Calculated properties

DFT-r2SCAN gives an O atom (bonded to 2 Ga and 1 Zn at 1.86 to 2.06 Å) in amorphous ternary oxide containing gallium and zinc in a mole ratio of 1 to 5 (non-defective cell, melt-quench realization 4) (remark: such values missed their lab check; a learned potential made the glass) a quadrupole coupling C_Q of ¹⁷O of 4.44 MHz and a field-gradient asymmetry η of 0.75.
HISS gives a vacancy of O next to a vacancy of O in HfZrO4 [Pc] (on the O site with 2 Hf + 1 Zr neighbours at a mean 2.11 Å and the O site with 2 Hf + 2 Zr neighbours at a mean 2.19 Å, net spin 1 μB at charge -1 and 0 μB at charge -2, in a metastable form at charge -1) (remark: one charge is never the lowest (negative U); such barriers missed their lab check, and real ones can be far lower) a classical capture barrier from the configuration-coordinate curves (electron capture at charge -1) of 0.00 eV and a Marcus capture barrier (electron capture at charge -1) of 0.00 eV.
DFT-r2SCAN predicts that H_i near the SiO2/GaN(1-100) interface (3.5 Å into the amorphous SiO2 from interface 2, bonded to 1 O at charge +1, bonded to 1 Si at charge -1, Fermi level at the VBM of GaN, against H2 molecules) (remark: one site in one model; not checked against measurements) has a formation energy (charge 0) of 2.29 eV and a formation energy (charge -1) of 3.10 eV.
DFT-r2SCAN gives zinc blende Zn0.67Mg0.33O with S on 4.17% of the anion sites (relaxed lattice parameters and positions (zero stress), one Zn32Mg16O46S2 SQS, no configurational averaging) (remark: not checked against measurements) a lattice constant a of 4.586 Å.
DFT-r2SCAN predicts that a Ga atom (bonded to 5 O at 1.87 to 2.18 Å) in amorphous ternary oxide containing gallium and zinc in a mole ratio of 5 to 1 (non-defective cell, melt-quench realization 5) (remark: such values missed their lab check; a learned potential made the glass) has a quadrupole coupling C_Q of ⁷¹Ga of -20.2 MHz and a field-gradient asymmetry η of 0.77.
PBEsol on r2SCAN geometries gives substitutional In on the Mo site (In_{Mo}) in MoC (molybdenum monocarbide) [No. 187] (element-rich limits at μ_i = μ_i(pure element) or where a vacancy formation energy reaches zero, other compounds neglected) (remark: not checked against measurements) a solution energy (Mo-rich, In from bulk In) of 5.23 eV and a solution energy (C-rich, In from bulk In) of 4.78 eV.
ωB97M-V/SMD//B3LYP-D4 with no outer waters gives the aqueous conversion of [Zr(C2H5O2)(OH)(H2O)5]²⁺ (distorted capped octahedral, singlet, ligand bound by 1 alcohol O, protonated at alcohol O) to [Zr(C2H5O2)(OH)(H2O)6]²⁺ (dodecahedral, singlet, ligand bound by 1 alcohol O, protonated at alcohol O) (balanced by liquid water; ligand, in any protonation state: ethylene glycol) (remark: not checked against measurements) a standard Gibbs energy change at 25 °C of 8.4 kJ/mol.
r2SCAN+rVV10 predicts that the reaction Si-CH3 + H2S → Si-SH + CH4 of one molecule with one Si-CH3 bond in porous carbon-doped oxide (SiCOH) with a methyl-to-silicon ratio of 2:3 (Si27C18O45H54 supercell) (at one 1.84 Å bond picked as typical, with the attacked Si bonded to O at 1.62, O at 1.62, O at 1.64 and C at 1.84 Å, and the leaving C to H at 1.09, H at 1.09, H at 1.09 and Si at 1.84 Å at angles of 111°, 111° and 111° to the bond) (remark: not checked against measurements; the glass is a bond-switching model) has an energy of the molecule beside the bond before it reacts (relative to the free gas and the empty glass) of -0.34 eV.